an independent-particle absorption spectrum (r2SCAN+U, shifted to HSE06's gap) run on Li₃Mn₂O₅ (P1̄), gap: HSE06, wavelength: 589, thickness: 500 finished: calculated absorption onset offset E_onset − Eg = 0.46 eV, spread of the absorption onset energy E_onset between polarisations = 0.28 eV, α(589 nm) = 0.00 per μm, theoretical maximum solar cell efficiency for a film 500 nm thick = 12.0 %, index of refraction at 589 nm = 2.48, optical anisotropy Δn (589 nm) = 0.455
an independent-particle absorption spectrum (r2SCAN+rVV10, shifted to HSE06's gap) run on In₃AlAs₂P₂ (Pmc2₁), gap: HSE06, wavelength: 589, thickness: 500 finished: calculated absorption onset offset E_onset − Eg = 0.10 eV, spread of the absorption onset energy E_onset between polarisations = 0.18 eV, α(589 nm) = 3.79 per μm, theoretical maximum solar cell efficiency for a film 500 nm thick = 27.4 %, index of refraction at 589 nm = 3.44, optical anisotropy Δn (589 nm) = 0.053
an independent-particle absorption spectrum (r2SCAN, shifted to HSE06's gap) run on Lu₃GaO₆ (Cmc2₁), gap: HSE06, wavelength: 589, thickness: 500 finished: calculated absorption onset offset E_onset − Eg = 0.26 eV, spread of the absorption onset energy E_onset between polarisations = 0.23 eV, α(589 nm) = 0.00 per μm, theoretical maximum solar cell efficiency for a film 500 nm thick = 0.0 %, index of refraction at 589 nm = 1.97, optical anisotropy Δn (589 nm) = 0.036
an independent-particle absorption spectrum (r2SCAN+rVV10, shifted to HSE06's gap) run on Al₂Te₃ (Cc), gap: HSE06, wavelength: 589, thickness: 500 finished: calculated absorption onset offset E_onset − Eg = 0.25 eV, index of refraction at 589 nm = 3.01, optical anisotropy Δn (589 nm) = 0.080
an independent-particle absorption spectrum (r2SCAN+rVV10, shifted to HSE06's gap) run on CsAuSe3 (C2/c), gap: HSE06, wavelength: 589, thickness: 500 finished: calculated absorption onset offset E_onset − Eg = 0.35 eV, spread of the absorption onset energy E_onset between polarisations = 0.13 eV, α(589 nm) = 1.11 per μm, theoretical maximum solar cell efficiency for a film 500 nm thick = 16.9 %, index of refraction at 589 nm = 3.17, optical anisotropy Δn (589 nm) = 0.683
an independent-particle absorption spectrum (r2SCAN, shifted to HSE06's gap) run on RbNaZn₂P₂ (P3̄m1), gap: HSE06, wavelength: 589, thickness: 500 finished: calculated absorption onset offset E_onset − Eg = 0.05 eV, index of refraction at 589 nm = 3.13, optical anisotropy Δn (589 nm) = 0.845
an independent-particle absorption spectrum (r2SCAN, shifted to HSE06's gap) run on Na5LiSb2 (P-6m2), gap: HSE06, wavelength: 808, thickness: 500 finished: calculated absorption onset offset E_onset − Eg = 0.11 eV, index of refraction at 808 nm = 3.06, optical anisotropy Δn (808 nm) = 0.168
an independent-particle absorption spectrum (r2SCAN, shifted to HSE06's gap) run on BaLuF₅ (P4/nbm), gap: HSE06, wavelength: 589, thickness: 500 finished: calculated absorption onset offset E_onset − Eg = 0.47 eV, index of refraction at 589 nm = 1.60, optical anisotropy Δn (589 nm) = 0.018
an independent-particle absorption spectrum (r2SCAN, shifted to HSE06's gap) run on CaCdB₂O₅ (Pc), gap: HSE06, wavelength: 589, thickness: 500 finished: calculated absorption onset offset E_onset − Eg = 0.40 eV, spread of the absorption onset energy E_onset between polarisations = 0.60 eV, α(589 nm) = 0.00 per μm, theoretical maximum solar cell efficiency for a film 500 nm thick = 0.0 %, Vd = 54.7
an independent-particle absorption spectrum (r2SCAN+U, shifted to HSE06's gap) run on NaLi2MoF6 (R3), gap: HSE06, wavelength: 589, thickness: 500 finished: calculated absorption onset offset E_onset − Eg = 0.87 eV, α(589 nm) = 0.00 per μm, theoretical maximum solar cell efficiency for a film 500 nm thick = 0.0 %, index of refraction at 589 nm = 1.50, optical anisotropy Δn (589 nm) = 0.005, Vd = 67.2
an independent-particle absorption spectrum (r2SCAN, shifted to HSE06's gap) run on Hg₂CdO₂ (C2/m), gap: HSE06, wavelength: 589, thickness: 500 finished: calculated absorption onset offset E_onset − Eg = 0.56 eV, spread of the absorption onset energy E_onset between polarisations = 0.12 eV, α(589 nm) = 0.34 per μm, theoretical maximum solar cell efficiency for a film 500 nm thick = 14.4 %, index of refraction at 589 nm = 3.03, optical anisotropy Δn (589 nm) = 0.796
an independent-particle absorption spectrum (r2SCAN+rVV10, shifted to HSE06's gap) run on Ba2ScVO6 (Fm-3m), gap: HSE06, wavelength: 589, thickness: 500 finished: calculated absorption onset offset E_onset − Eg = 0.30 eV, spread of the absorption onset energy E_onset between polarisations = 0.00 eV, α(589 nm) = 0.00 per μm, theoretical maximum solar cell efficiency for a film 500 nm thick = 4.6 %, index of refraction at 589 nm = 2.51, optical anisotropy Δn (589 nm) = 0.000
an independent-particle absorption spectrum (r2SCAN+rVV10, shifted to HSE06's gap) run on Bi₃SbI₂Br₂ (Cm), gap: HSE06, wavelength: 589, thickness: 500 finished: calculated absorption onset offset E_onset − Eg = 0.10 eV, spread of the absorption onset energy E_onset between polarisations = 0.35 eV, α(589 nm) = 9.71 per μm, theoretical maximum solar cell efficiency for a film 500 nm thick = 26.5 %
r2SCAN+U run on KCoO₂ (I4̄2d), gap: own, wavelength: 589, thickness: 500 finished: calculated absorption onset offset E_onset − Eg = 0.04 eV, calculated Kane parameter Ep for the transition across the lowest direct bandgap = 0.20 eV, spread of the absorption onset energy E_onset between polarisations = 0.20 eV, α(589 nm) = 0.04 per μm, theoretical maximum solar cell efficiency for a film 500 nm thick = 28.7 %, index of refraction at 589 nm = 2.57
an independent-particle absorption spectrum (r2SCAN+rVV10, shifted to HSE06's gap) run on Ba₄CaS₅ (R3̄m), gap: HSE06, wavelength: 589, thickness: 500 finished: calculated absorption onset offset E_onset − Eg = 0.29 eV, index of refraction at 589 nm = 2.21, optical anisotropy Δn (589 nm) = 0.009
an independent-particle absorption spectrum (r2SCAN, shifted to HSE06's gap) run on LiAlSeBr₂ (C222₁), gap: HSE06, wavelength: 589, thickness: 500 finished: calculated absorption onset offset E_onset − Eg = 0.12 eV, spread of the absorption onset energy E_onset between polarisations = 0.21 eV, α(589 nm) = 0.00 per μm, theoretical maximum solar cell efficiency for a film 500 nm thick = 0.0 %, index of refraction at 589 nm = 1.91, optical anisotropy Δn (589 nm) = 0.007
an independent-particle absorption spectrum (r2SCAN, shifted to HSE06's gap) run on BiMg2GaS5 (P3m1), gap: HSE06, wavelength: 500, thickness: 500 finished: calculated absorption onset offset E_onset − Eg = 0.44 eV, index of refraction at 500 nm = 2.89, optical anisotropy Δn (500 nm) = 0.046
an independent-particle absorption spectrum (r2SCAN+rVV10, shifted to HSE06's gap) run on Tl₂AgGaF₆ (R3̄), gap: HSE06, wavelength: 589, thickness: 500 finished: calculated absorption onset offset E_onset − Eg = 0.57 eV, spread of the absorption onset energy E_onset between polarisations = 0.02 eV, α(589 nm) = 0.00 per μm, theoretical maximum solar cell efficiency for a film 500 nm thick = 0.0 %, index of refraction at 589 nm = 1.80, optical anisotropy Δn (589 nm) = 0.023
an independent-particle absorption spectrum (r2SCAN, shifted to HSE06's gap) run on cubic BaF₂ (Fm3̄m), gap: HSE06, wavelength: 220, thickness: 500 finished: calculated absorption onset offset E_onset − Eg = 0.12 eV, spread of the absorption onset energy E_onset between polarisations = 0.00 eV, α(220 nm) = 0.00 per μm, theoretical maximum solar cell efficiency for a film 500 nm thick = 0.0 %, index of refraction at 220 nm = 1.57, optical anisotropy Δn (220 nm) = 0.000 [observed: refractive index = 1.48]
an independent-particle absorption spectrum (r2SCAN, shifted to HSE06's gap) run on CsCuSe (P6₃/mmc), gap: HSE06, wavelength: 589, thickness: 500 finished: calculated absorption onset offset E_onset − Eg = 0.01 eV, spread of the absorption onset energy E_onset between polarisations = 1.77 eV, α(589 nm) = 5.23 per μm, theoretical maximum solar cell efficiency for a film 500 nm thick = 31.4 %, index of refraction at 589 nm = 2.59, optical anisotropy Δn (589 nm) = 0.518
an independent-particle absorption spectrum (PBE, shifted to HSE06's gap) run on PrLuO3 (Cmcm), gap: HSE06, wavelength: 589, thickness: 500 (remark: 4f levels left out) finished: calculated absorption onset offset E_onset − Eg = 0.84 eV, spread of the absorption onset energy E_onset between polarisations = 0.05 eV, α(589 nm) = 0.00 per μm, theoretical maximum solar cell efficiency for a film 500 nm thick = 0.0 %, index of refraction at 589 nm = 2.16, optical anisotropy Δn (589 nm) = 0.101
an independent-particle absorption spectrum (r2SCAN+rVV10, shifted to HSE06's gap) run on NbSiCl₈ (C2/m), gap: HSE06, wavelength: 589, thickness: 500 finished: calculated absorption onset offset E_onset − Eg = 1.24 eV, spread of the absorption onset energy E_onset between polarisations = 0.42 eV, α(589 nm) = 0.00 per μm, theoretical maximum solar cell efficiency for a film 500 nm thick = 1.8 %, index of refraction at 589 nm = 2.04, optical anisotropy Δn (589 nm) = 0.325
an independent-particle absorption spectrum (r2SCAN, shifted to G0W0's gap) run on In2Se3 (Cc), gap: G0W0, wavelength: 589, thickness: 500 finished: calculated absorption onset offset E_onset − Eg = 0.11 eV, index of refraction at 589 nm = 2.82, optical anisotropy Δn (589 nm) = 0.090
an independent-particle absorption spectrum (r2SCAN, shifted to HSE06's gap) run on LuUO₄ (P4/mbm), gap: HSE06, wavelength: 589, thickness: 500 finished: calculated absorption onset offset E_onset − Eg = 0.16 eV, spread of the absorption onset energy E_onset between polarisations = 0.56 eV, α(589 nm) = 0.00 per μm, theoretical maximum solar cell efficiency for a film 500 nm thick = 2.5 %, index of refraction at 589 nm = 2.30, optical anisotropy Δn (589 nm) = 0.166